HSE06 on r²SCAN geometries predicts that β-Ga2O3 (C2/m) with Nb on 8.33% of the Ga sites (3.2×10²¹ cm⁻³) (periodic array of neutral dopants, site beside 6 O, at the undoped r2SCAN lattice, site symmetry m, no spin-orbit coupling) (remark: not checked against measurements) has a calculated mean energy of the lowest majority-spin Nb d level in the gap (above the valence band edge) of 3.82 eV, a calculated bottom of the lowest majority-spin Nb d level in the gap (above the valence band edge) of 3.66 eV, a calculated top of the lowest majority-spin Nb d level in the gap (above the valence band edge) of 3.89 eV, a filling of the lowest majority-spin Nb d level in the gap of 100 % and a share on Nb of the lowest majority-spin Nb d level in the gap of 82 %.